| compound | symmetry | case | method | result |
|---|---|---|---|---|
| Ta2V2Cr7WMo4 | I-42m | - | r2SCAN | volume 13.8 Å3/atom |
| B1 Ga1 N2 | P3m1 | +1% equibiaxial strain in (0001) | G0W0+BSE | RI at 589 nm (incl. excitons) 2.378 |
| Fe7 In1 N2 | Fm-3m | -0.75% equibiaxial strain in (001) | PBEsol | spin polarization near E_F -20.55 %; max. atomic spin moment m_s 3.012 μB |
| Ag1 Rh7 | Fm-3m | - | MS-PBEl | DOS near E_F (about ±0.2 eV) 1.440 states/eV per atom |